Q: What does DFT-PBE give for TiMoN (space group I4̄m2) ((001)-plane biaxial strain: +1.6%, cell clamped out of plane)?
A: The mean density of states in a window of roughly ±0.2 eV centred on EF is 0.641 states/eV per atom, the strain energy per atom is 10.57 meV atom⁻¹ and the mean in-plane stress (negative in compression) is 8.476 GPa.